First-principles data

Compound	Space group	System	Method	Largest on-site spin moment [Bohr magnetons]
YVO3	Pnma	(001) surface, 10.4 Å film	HSE06 hybrid DFT	1.634
MnZnTi2O6	R3	Al substituting for Zn, 1 in 4	r2SCAN meta-GGA	4.218